Computed values

Q: What does DFT (r2SCAN) give for As-doped Si3Ge (P-4m2, 1.04% of Si sites substituted, 3.8×10²⁰ cm⁻³) (ordered-alloy crystal, periodically repeated neutral dopant, C2v site next to 2 Si and 2 Ge, fixed undoped r2SCAN cell, no spin–orbit coupling) (remark: not checked against measurements; another form is close in energy, and other methods may prefer it)?
A: The energy of the conduction valley at 0.33 along Γ→Z above the CBM, undoped host is 0.189 eV and the change on doping in the energy of the conduction valley at 0.33 of the way from Γ to Z relative to the band edge is -0.010 eV.

Q: What does LAK on r2SCAN geometries give for B-doped Si3Ge (P-4m2, 0.521% of Si sites substituted, 1.9×10²⁰ cm⁻³) (ordered-alloy host, neutral dopant superlattice, 4 Si nearest neighbors, lattice fixed at the undoped r2SCAN value, -42m site, without SOC) (remark: not checked against measurements; another form is close in energy, and other methods may prefer it)?
A: The energy of the conduction valley at 0.33 along Γ→Z above the CBM, undoped host is 0.156 eV and the change on doping in the energy of the conduction valley at 0.33 of the way from Γ to Z relative to the band edge is 0.008 eV.